Simulation summary

At the the filling of voids (r²SCAN) level, Mg₂ZnO₃ (P3̄m1) (element: H) shows a H atoms taken up per formula unit of 2.